First-principles data

PET-MAD-S 1.6 (machine-learned potential) run on monoclinic BeHg2Te2Se (Cm) (remark: without LO-TO splitting) finished: maximum zone-center phonon frequency (no LO-TO splitting) = 478 cm^-1
DFT (r2SCAN) run on cubic LuBi (Pm-3m) finished: ΔH_f = -0.53 eV per atom
LDA+SOC run on trigonal ZrTiSe2Te2 (P-3m1) finished: DOS within ~0.2 eV of E_F = 0.539 states/eV per atom
hybrid DFT (HSE06) run on monoclinic CrTe3 (P21/m) finished: calculated band gap E_g = 0.00 eV; vs experiment: CrTe3 (P21/c): band gap 0.9 eV (monolayer, film, approximate, MBE-grown)
DFT (PBEsol) run on FeBiO4 (I41/a) finished: elastic stiffness coefficient c13 = 80.67 GPa, elastic stiffness coefficient c33 = 146.4 GPa, elastic stiffness coefficient c44 = 38.30 GPa, largest local spin magnetic moment μ_spin = 2.147 μ_B, polycrystalline Poisson's ratio ν (Hill average) = 0.369, longitudinal sound velocity v_l (polycrystalline) = 4.770 km/s
PET-OMat-S (machine-learned potential) run on orthorhombic V2CrSi6 (C222), +2% biaxial strain in the (100) plane finished: average volume per atom = 12.9 Å3/atom
WC run on tetragonal ScFeGe (I4/mmm), spins ferromagnetic finished: net spin moment = 0.08 μB per atom
MACE-MPA-0 (machine-learned potential) run on hexagonal Sc3Sb2Te (P63/mmc) finished: polycrystalline shear modulus in the Voigt-Reuss-Hill approximation = 39.96 GPa, isotropic Young's modulus in the Voigt–Reuss–Hill (VRH) scheme = 98.87 GPa, elastic stiffness coefficient c11 = 104.0 GPa, elastic stiffness coefficient c12 = 33.98 GPa, elastic stiffness coefficient c13 = 46.43 GPa, elastic stiffness coefficient c33 = 103.2 GPa
GAM run on rhombohedral SrPbF6 (R-3), on the lattice of SrSnF6 finished: calculated band gap E_g = 3.65 eV
hybrid DFT (HSE06) run on trigonal AlB2N2P (P3m1), on the lattice of GaB2N2P finished: calculated band gap E_g = 1.23 eV
DFT (PBEsol) run on tetrataenite (FeNi), +2.4% uniaxial strain along [001], other dimensions held finished: mean distance to the closest neighbouring atom = 2.473 Å, shortest Ni–neighbor distance in the first coordination shell = 2.473 Å, longest Ni bond length in the first coordination shell = 2.513 Å
HSE06+D3(BJ) run on NbVBr6 (P-31m) finished: net spin moment = 0.25 μB per atom
DFT (r2SCAN) run on orthorhombic Cu2ZnTiS2Se2 (Ama2) finished: ΔH_f = -0.74 eV per atom
DFT (PBEsol) run on hexagonal Y3MnAl3SiGe (P-6), spins alternating (10-11) planes finished: DOS within ~0.4 eV of E_F = 0.471 states/eV per atom, largest local spin magnetic moment μ_spin = 2.397 μ_B, ΔE vs. FM start = -43.11 meV per Mn atom
hybrid DFT (HSE06) run on hexagonal SrCuBi (P-6m2) (remark: without LO-TO splitting) finished: maximum zone-center phonon frequency (no LO-TO splitting) = 162 cm^-1
DFT (r2SCAN) run on tetragonal Rb2ZnSnTe4 (I-42m) finished: hole conductivity effective mass (directional harmonic mean) = 0.705 m_e